Crystal; Symmetry; Method; Result; observed
Mg3NF3; Pm-3m, No. 221; r2SCAN; "density 3.24 g/cc; energy relative to the most stable decomposition products -15 meV/atom; atomization energy per atom 4.61 eV/atom"; density 3.18 g/cm³ (cubic, X-ray density, powder X-ray diffraction)
Ta12Ge2C11; P-3m1, No. 164; r2SCAN; "density 13.60 g/cc; atomization energy per atom 8.09 eV/atom; DOS at the Fermi level 0.368 per eV per atom"; -
IrMg2Si; P63/mmc, No. 194; r2SCAN; "density 6.72 g/cc; energy relative to the most stable decomposition products -71 meV/atom; atomization energy per atom 4.45 eV/atom; DOS at the Fermi level 0.18 per eV per atom"; -
Ac7BaSb5Te2Se; R3m, No. 160; r2SCAN+rVV10; "density 7.28 g/cc; energy relative to the most stable decomposition products 7 meV/atom; atomization energy per atom 4.89 eV/atom; DOS at the Fermi level 0.30 per eV per atom"; -